With r²SCAN+rVV10, we obtain for monoclinic (P21/c) HfO2 with Mg on 3.12% of the cation sites and compensating vacancies on 1.56% of the O sites (clamped to the polar phase's (111) plane at +1% biaxial strain, in its own lowest orientation, one quasi-random Hf31MgO63 cell) an average volume per cation of 32.72 Å3 and a (σxx + σyy)/2 with z along the plane normal, tensile positive of -5.4 GPa.

With scalar-relativistic ωB97M-V, we obtain for an isolated pair of neutral Pd and I atoms (lowest electronic state found, relative to the separate atoms) (remark: not checked against measurements) an interaction potential at an internuclear distance of 0.35 Å of 9094.6 eV, an interaction potential at an internuclear distance of 0.4 Å of 6301.8 eV, an interaction potential at an internuclear distance of 0.45 Å of 4568.3 eV, an interaction potential at an internuclear distance of 0.5 Å of 3398.5 eV, an interaction potential at an internuclear distance of 0.6 Å of 1932.5 eV and an interaction potential at an internuclear distance of 0.7 Å of 1117.8 eV.

Calculations on the conversion of [Y(OH)3(H2O)4] to [Y(OH)4(H2O)2]⁻ in water by H⁺ dissociation coupled with H2O elimination with ωB97M-V/SMD//B3LYP-D4 with 12 explicit outer waters plus a DLPNO-CCSD(T) correction found without them (remark: the same calculation in ωB97M-V/SMD missed its lab check; the method's mean absolute error on like measurements is 1.9 log units) yield an acid ionization constant (pK_a) at 25 °C of 12.1.

Calculations on atomic N adsorbed on hydroxylated wurtzite ZnO(0001), with 5.6 bridging OH per nm² (coverage 0.92 per nm²) with rev-vdW-DF2//r²SCAN+rVV10 (remark: not checked against measurements; the slab has an unscreened polarization field; a bond of the surface opens) yield an adsorbate binding energy Eb (more negative = stronger binding) of -2.22 eV and an adsorption energy per half N2 molecule consumed, free N2 as reference of 2.94 eV.

With HSE06 on r²SCAN geometries, we obtain for an In atom (with a share of the trapped electrons; neighbours O at 2.09, 2.12 and 2.28 Å; nearest metal Zn at 2.53 Å; 2.9 Å from the defect) at interstitial H (charge -1; as a hydroxyl; nearest metals Zn at 2.6 Å, Zn at 2.6 Å, Ga at 2.6 Å, Ga at 2.6 Å and In at 2.9 Å) in a-In–Ga–Zn–O with cation ratio In:Ga:Zn = 1:1:2 (remark: such values missed their lab check, which had only other elements; a learned potential made the glass; metals trap two of the electrons, and in HSE06 such forms are almost never as stable as charge +1; includes a lasting rearrangement of the glass) a ¹¹⁵In NQCC (C_Q) of -418 MHz and an asymmetry parameter η of the electric field gradient tensor of 0.83.

Calculations on an N atom (in Cl4H2NSi2; bonded to 2 H and Si; donating an H bond to N) of the adsorbed product of the step N-Si(SiCl3)Cl2* + NH3 → N-Si(SiCl3)Cl(NH2)* + HCl (earlier: Si2Cl6 binds at N-H and loses Cl as HCl; SiCl3 = trichlorosilyl) on (0001) surface of β-Si3N4 with NH2 and NH coverages of 6.0 and 6.0 nm⁻² (adsorption density 0.67 nm⁻²) with PBEsol ΔSCF on r²SCAN+rVV10 geometries (remark: its lab check passed, but had no case like this; the product may have lower forms) yield a N 1s binding energy (referenced to the vacuum level of the adsorbate-free surface, calibrated to one measured line) of 402.48 eV and a N 1s chemical shift referenced to the substrate's own N 1s line of 1.93 eV.

Calculations on gas-phase dissociative attachment (e + CF3CH2I → CH2I + CF3⁻) (parent molecule: 1,1,1-trifluoro-2-iodoethane) with ωB97M-V//ωB97X-D3(BJ) (remark: not checked against measurements) yield a thermodynamic energy threshold E_thr at 0 K of 2.34 eV.

Calculations on HI* → H* + I* on O-precovered Mo(110) (10.7 O/nm²) (1.12 nm² of surface per periodic cell) with optB88-vdW//rev-vdW-DF2 (remark: not checked against measurements; the layer rearranges into a lower form than its reference; the layer has a lower arrangement that the search missed) yield a reaction energy at infinite separation of the adsorbed species of -1.69 eV.